formula & system & method & remark & activation barrier relative to the adsorbed state [eV] & transition-state energy relative to the separated reactants [eV] & activation energy of the reverse reaction, measured from the adsorbed products [eV] \\
\hline
amorphous SiO$_2$ with an OH coverage of 4.1 nm⁻² & etch step (*O)2Si(OH)2 + HF(g) + H2O(g) → (*O)SiF(OH)2 + *OH + H2O(g) (HF breaking the Si-O back bond, with H2O as the proton's relay), Si site with initial Si–O bond lengths of 1.60, 1.63, 1.64 and 1.64 Å, cell area 1.45 nm² & r²SCAN+rVV10 & this method missed its lab check on barriers; one patch of a glass that a learned potential made; one site of one small amorphous model; the surface is metastable, as it has a lower form & 0.75 & -0.66 & 0.58 \\